Computed values

Compound, Case, Method, Remark, Reaction threshold energy from thermochemistry at 0 K [eV]
the gas-phase ion-pair formation e⁻ + MnF → Mn⁺ + F⁻ + e⁻, -, r2SCAN-D4//ωB97X-D3(BJ), not checked against measurements, 8.84
gas-phase dissociative electron attachment e⁻ + SnMeEt → SnEt⁻ + CH3, -, B2GP-PLYP-D3(BJ)//ωB97X-D3(BJ), not checked against measurements, 1.43
gas-phase dissociative electron attachment e⁻ + SiMe(OH)3 → Si(OH)3⁻ + CH3, -, PBE0-D3(BJ)//ωB97X-D3(BJ), not checked against measurements, 2.79
gas-phase electron-impact dissociative ionization MoH₂Cl₂ + e⁻ → H⁺ + MoHCl₂ + 2e⁻, -, B2GP-PLYP-D3(BJ)//ωB97X-D3(BJ), not checked against measurements, 16.04
dissociative electron attachment to gas-phase CH₂ClCH₂Cl yielding Cl⁻ and CH₂ClCH₂, "parent molecule: 1,2-dichloroethane", r2SCAN-D4//ωB97X-D3(BJ), not checked against measurements, -0.20
the gas-phase dissociative ionization e⁻ + InO → In + O⁺ + 2 e⁻, -, B2GP-PLYP-D3(BJ)//ωB97X-D3(BJ), not checked against measurements, 16.94
gas-phase dissociative ionization e⁻ + Ru(MeCp)(NH2) → Ru(NH2)⁺ + MeCp + 2 e⁻, -, PBE0-D3(BJ)//ωB97X-D3(BJ), not checked against measurements, 11.58
the gas-phase dissociative ionization e⁻ + Sn(O)Me2 → Sn(O)Me + CH3⁺ + 2 e⁻, -, r2SCAN-D4//ωB97X-D3(BJ), not checked against measurements, 12.16
gas-phase ion-pair formation e⁻ + Rh(MeCp)(C2H4)2 → Rh(MeCp)(C2H4)⁻ + C2H4⁺ + e⁻, -, PBE0-D3(BJ)//ωB97X-D3(BJ), not checked against measurements, 10.99
reaction Ga(NCO)₂(g) + e⁻ → Ga(NCO)⁺(g) + NCO⁻(g) + e⁻, -, CCSD(T)//ωB97X-D3(BJ), not checked against measurements, 8.34
gas-phase DEA channel Hf(CF₃)Cl₃ + e⁻ → HfCl₃ + CF₃⁻, -, PBE0-D3(BJ)//ωB97X-D3(BJ), not checked against measurements, 1.51
gas-phase dissociative ionization e⁻ + C3H6 → allyl⁺ + H + 2 e⁻, "parent molecule: propene, allyl: allyl radical", r2SCAN-D4//ωB97X-D3(BJ), -, 11.73
the gas-phase dissociative ionization e⁻ + AlBrI2 → AlI2 + Br⁺ + 2 e⁻, -, r2SCAN-D4//ωB97X-D3(BJ), not checked against measurements, 15.87
gas-phase dissociative ionization e⁻ + CuCl(NCMe) → Cu(NCMe) + Cl⁺ + 2 e⁻, NCMe: acetonitrile, B2GP-PLYP-D3(BJ)//ωB97X-D3(BJ), not checked against measurements, 18.02
the gas-phase dissociative electron attachment e⁻ + MoCl5(NCO) → MoCl5 + NCO⁻, -, r2SCAN-D4//ωB97X-D3(BJ), not checked against measurements, -1.39
the gas-phase ion-pair formation e⁻ + HfOI2 → HfOI⁺ + I⁻ + e⁻, -, B2GP-PLYP-D3(BJ)//ωB97X-D3(BJ), not checked against measurements, 8.17